Simulation summary

## Zn<sub>2</sub>HgSeTe<sub>2</sub> in I-4m2, tetragonal
PET-OMAD-S (machine-learned potential) results
shear modulus (Hill average): 20.01 GPa
Young's modulus (Hill average): 52.96 GPa
elastic constant C11: 80.73 GPa
elastic constant C12: 26.48 GPa
elastic constant C13: 41.88 GPa
elastic constant C33: 67.14 GPa

## C<sub>5</sub>Si<sub>7</sub> in P3m1, trigonal, +3.6% [1-100]/[0001] shear strain
DFT-PBEsol results
density of states within about 0.4 eV of the Fermi level: 0.181 states/eV per atom
energy relative to the unstrained cell: 4.338 meV/atom
shear stress: 3.286 GPa

## orthorhombic BaBr<sub>2</sub>
PBEsol+D3 results
lowest optical phonon at the zone centre (negative if imaginary): 31.77 cm⁻¹

## Ba2SnTiO6 in Fm-3m
DFT-PBEsol results
computed band gap: 2.87 eV

## IrPdGe<sub>2</sub> in Pmc2<sub>1</sub>, orthorhombic
PET-OMAD-S (machine-learned potential) results
lowest optical phonon at the zone centre (negative if imaginary): 77.48 cm⁻¹

## ordered Si<sub>0.5</sub>Ge<sub>0.5</sub> in Pmma, orthorhombic, uniaxially strained by -1.6% along [001]
GFN1-xTB (tight binding) results
volume: 23.0 Å³ per atom

## Zn<sub>3</sub>S<sub>2</sub>Te in I-4m2, tetragonal, (001) biaxial strain, ε = -1.5%
HSEsol results
computed smallest direct gap: 1.898 eV

## Mg<sub>5</sub>S<sub>2</sub>Se<sub>2</sub>Te in R3m, rhombohedral
PET-OMat-S+D3(BJ) (machine-learned potential) results
elastic constant C44: 13.19 GPa

## CaPbTe2 in P4/mmm, +0.8% biaxial strain in the (001) plane
TPSS results
volume: 34.5 Å³ per atom

## SrLuMn<sub>4</sub>O<sub>7</sub> in Cc, monoclinic
PBE+U results
volume: 13.7 Å³ per atom

## alpha-BiB<sub>3</sub>O<sub>6</sub> in C2, monoclinic, (100) biaxial strain, ε = +0.75%
DFT-PBE results
mean electron mass: 0.97 electron masses

## BiScO<sub>3</sub> in R3m, rhombohedral
DFT-PBEsol results
remark: doubtful: it includes the strain energy of another functional's geometry
energy relative to the R3c structure: 46.22 meV/atom